First-principles data

crystal; space group; theory; result
hexagonal barium cobaltate; -; r²SCAN+U; mean Co spin moment together with the spin it induces in its surroundings 1 Bohr magnetons
TiGeVO6; P42nm, No. 102; r²SCAN+U; mean V spin moment together with the spin it induces in its surroundings 1 Bohr magnetons